Calculated properties

With r²SCAN-D4//ωB97X-D3(BJ), we obtain for the NCO⁻ + MoF$_5$ fragmentation channel in DEA to gaseous MoF$_5$(NCO) (remark: not checked against measurements) a thermochemical threshold at 0 K of -0.51 eV. Calculations on the gas-phase dissociative electron attachment e⁻ + SnH3(NMe2) → SnH3 + NMe2⁻ with r²SCAN-D4//ωB97X-D3(BJ) (remark: not checked against measurements) yield a thermochemical threshold at 0 K of 1.86 eV. Calculations on the gas-phase dissociative ionization e⁻ + Ge(OH)(hfac) → Ge(OH) + hfac⁺ (rearranged) + 2 e⁻ (hfac: hexafluoroacetylacetonato) with ωB97M-V//ωB97X-D3(BJ) (remark: not checked against measurements) yield a thermochemical threshold at 0 K of 14.19 eV. With PBE0-D3(BJ)//ωB97X-D3(BJ), we obtain for the gas-phase dissociative ionization e⁻ + ZnEt(NMe2) → ZnEt⁺ + NMe2 + 2 e⁻ (remark: not checked against measurements) a thermochemical threshold at 0 K of 9.73 eV. Calculations on the gas-phase dissociative ionization e⁻ + SiCl3(OSiMe3) → SiCl3 + OSiMe3⁺ (rearranged) + 2 e⁻ with PBE0-D3(BJ)//ωB97X-D3(BJ) (remark: not checked against measurements) yield a thermochemical threshold at 0 K of 11.66 eV. Calculations on the gas-phase dissociative ionization e⁻ + BH(OEt) → BH + OEt⁺ (rearranged) + 2 e⁻ with ωB97M-V//ωB97X-D3(BJ) (remark: not checked against measurements) yield a thermochemical threshold at 0 K of 11.26 eV. Calculations on the gas-phase DEA reaction SiHFCl$_2$ + e⁻ → SiHCl$_2$ + F⁻ with PBE0-D3(BJ)//ωB97X-D3(BJ) (remark: not checked against measurements) yield a thermochemical threshold at 0 K of 3.15 eV. Calculations on the gas-phase dissociative electron attachment e⁻ + InMeI2 → InI2⁻ + CH3 with CCSD(T)//ωB97X-D3(BJ) (remark: not checked against measurements) yield a thermochemical threshold at 0 K of -0.80 eV.